DFT results

* Ba2SrMg in P4/mmm, Ca atom occupying a Mg lattice site (Ca_Mg), 1 in 8: optPBE-vdW (remark: doubtful: it includes the strain energy of another functional's geometry) substitution energy 0.31 eV
* CsRb2MgBr5 in Immm, Ca substituting for Rb, 1 in 8: MACE-MPA-0 (machine-learned potential) substitution energy -0.33 eV
* Ga2S2Te, I atom occupying a Te lattice site (I_Te) in a sheet, 1 in 12: r²SCAN substitution energy -0.40 eV
* Sr3Ni4Sb4 in I-42m, Ca atom occupying a Sr lattice site (Ca_Sr), 1 in 9: PET-OMAD-S (machine-learned potential) substitution energy -0.02 eV
* La2Ga2Sn in P4/mbm, Al substituting for Sn, 1 in 6: r2SCAN+SOC (remark: doubtful: it includes the strain energy of another functional's geometry) substitution energy 0.63 eV
* BeZn3Te4 in I-42m, Sb substituting for Te, 1 in 16: GGA-PBEsol substitution energy 1.46 eV
* La2AsSe in I41/amd, Sn atom occupying an As lattice site (Sn_As), 1 in 8: PET-MAD-S 1.6 (machine-learned potential) substitution energy 2.35 eV
* Nb2Ge in I4/mcm, Ti atom occupying a Nb lattice site (Ti_Nb), 1 in 16: PET-OMAD-S (machine-learned potential) substitution energy -0.32 eV